Calculated properties

Within r²SCAN+rVV10, the reaction Hf(NMe2)4 → HfC8H24N4(H)* (in which the surface's O-H bond parts, with what it took from the surface in brackets; Hf(NMe2)4 = tetrakis(dimethylamido)hafnium) on amorphous HfO2 with 6.7 OH per nm² (1.19 nm² cell) (remark: this method missed its lab check on barriers; from a constrained structure, not a true saddle; one patch of a glass that a learned potential made) is found to have a transition-state energy (relative to the separated reactants) of -2.45 eV.
An O atom (bonded to 1 Ga and 2 Zn; 3.04 Å from the defect) at an O vacancy (charge +2; the missing O was bonded to 1 In and 3 Zn; nearest metals Zn at 2.2 Å, In at 2.2 Å, Zn at 2.4 Å, Zn at 2.5 Å and Zn at 3.3 Å) in non-crystalline InGaZnO4 was studied in LAK on r²SCAN geometries (remark: such values missed their lab check; a learned potential made the glass), where its quadrupole coupling C_Q of ¹⁷O equals 4.47 MHz.